First-principles data

1. O vacancy with added H near the amorphous HfO2/amorphous InGa3Zn2O8 interface, within non-crystalline InGa3Zn2O8, 0.7 Å from interface no. 2: HSE06 (remark: one site in one model; shallow levels aren't counted; the passivant doesn't stay bonded at the defect; a nearby site is lower; a lower state of another sort isn't counted; includes a wider rearrangement of the stack; its depth differs with its charge) equilibrium charge state over the entire bandgap of amorphous InGa3Zn2O8 3 e